Zr5TiNi6 (C2/m) by r2SCAN -> minimum titanium–nickel bond distance d_min 2.46 Å, minimum zirconium–nickel bond distance d_min 2.59 Å
ordered Hg₀.₂₅Zn₀.₇₅O (Pmn2₁, #31) by HSE06 + SOC -> electrical conductivity per relaxation time σ/τ of the undoped material at 600 K 4.2e-05 ×10¹⁸ per Ω m s
CoNpF6 (C2/m) by r2SCAN+U -> computed band gap in the presence of spin-orbit coupling 1.90 eV
Ru₂Ba₃O₇ (I4/mmm, #139) by r2SCAN -> magnon stiffness constant D 165 meV Å², micromagnetic exchange constant 1.6 pJ/m
W₃Se₂S₄ (P3m1, #156), electrons as charge carriers by HSE06 + SOC -> maximum PF/τ at 600 K with a Seebeck coefficient of at least 100 μV/K in magnitude 25 ×10¹⁰ W/(m K² s)
BiSr₅P₂ (I4/mcm, #140) by r2SCAN+rVV10 -> hull distance 0.0 meV per atom, atomization energy per atom 3.64 eV/atom, formation energy with SOC -1.210 eV/atom
SnIr₂La₄ (Cmcm, #63), 193Ir nuclear gamma resonance (NGR) spectrum by r2SCAN -> Ir Mössbauer ΔEQ 3.52 mm/s, Ir-site Vzz 22.8 ×10²¹ V/m², EFG asymmetry parameter η at the Ir site 0.11
La4CoAu2 (C2/m) by r2SCAN -> Au quadrupolar coupling magnitude 160 MHz, max. NQR freq. (Au) 82.8 MHz
Rh₃ScC (Pm-3m, #221), electrons as charge carriers by r2SCAN + SOC (remark: The undoped crystal's own electrons and holes change the coefficient by 10 μV/K or more up to 10²¹ per cm³ at 300 K, up to 10²¹ at 600 K and up to 10²¹ at 900 K, and the second set's often at heavier doping and lower temperature too. Those values, of which some even have their sign reversed, hang on the overlap, and on giving electrons and holes the same relaxation time. r2SCAN can close a real gap. HSE06 gives these bands no gap) -> thermopower at 300 K for a doping level of 1e+18 cm⁻³ 1 uV/K
CrBaNaH₆ (F-43m, #216) by r2SCAN + SOC -> magnetocrystalline anisotropy energy per unit volume -0.0009 MJ/m³, MAE -0.0007 meV per magnetic atom
YSbS₃ (P2₁/m, #11), Sb on the S site, 2e site (0.46, 0.25, 0.33) by DD-RSH-CAM -> (−1/+1) CTL above the VBM 0.86 eV, (−1/+1) CTL below the CBM 0.60 eV
OsTlOCl₄ (C2/m, #12), 189Os nuclear gamma resonance (NGR) spectrum by r2SCAN+rVV10 -> Os quadrupole coupling constant -26.17 mm/s, Os-site Vzz -36.7 ×10²¹ V/m², EFG asymmetry parameter η at the Os site 0.13
HgAg₂GeTeSe₃ (Cm, #8) by GW (G₀W₀@HSE06) -> computed minimum direct band gap 0.59 eV
VHfSe₄ (C2/m, #12) by r2SCAN + SOC -> magnetocrystalline anisotropy energy per unit volume 0.28 MJ/m³, MAE 0.24 meV per magnetic atom
Ga₂Ir (Pnma, #62), 193Ir nuclear gamma resonance (NGR) spectrum by r2SCAN -> Ir Mössbauer ΔEQ -2.64 mm/s, Ir-site Vzz -17.1 ×10²¹ V/m², EFG asymmetry parameter η at the Ir site 0.09
Zn3BeO4 (Pmn21), Cl on O's site, site 4b at 0.22 0.68 0.6 by r2SCAN with HSE06 band edges (remark: further charges may be stable) -> (0/+1) CTL above the VBM 3.43 eV
PaTmBa₂S₆ (P2₁/c, #14) by r2SCAN+rVV10 (remark: 4f levels left out) -> formation energy with SOC -2.328 eV/atom
Pd₃TaTi₄ (Pmmm, #47) by r2SCAN + SOC -> magnetocrystalline anisotropy energy per unit volume 0.018 MJ/m³, MAE 0.0072 meV per magnetic atom
GaPt (P6₃/mmc, #194) by r2SCAN -> Pt-site Vzz -38.3 ×10²¹ V/m², EFG asymmetry parameter η at the Pt site 0.00
AuCu₇Pd₄ (P-3m1, #164) by r2SCAN -> Au-site Vzz 1.61 ×10²¹ V/m², EFG asymmetry parameter η at the Au site 0.00, Au quadrupolar coupling magnitude 21.4 MHz, max. NQR freq. (Au) 10.7 MHz
IrFe₆Ge (P4/mmm, #123), 193Ir nuclear gamma resonance (NGR) spectrum by r2SCAN -> Ir Mössbauer ΔEQ -0.69 mm/s, Ir-site Vzz -4.48 ×10²¹ V/m², EFG asymmetry parameter η at the Ir site 0.00
Ga₂MgTe₄ (I-42m, #121) by r2SCAN+rVV10 and r2SCAN -> polaron-renormalized hole effective mass 0.58 m_0
GaZn₄Au (Imma, #74) by r2SCAN -> Au-site Vzz -20.5 ×10²¹ V/m², EFG asymmetry parameter η at the Au site 0.03, Au quadrupolar coupling magnitude 272 MHz, max. NQR freq. (Au) 136 MHz
pyrochlore lutetium titanate by GW (G₀W₀@r2SCAN) -> computed band gap 4.4 eV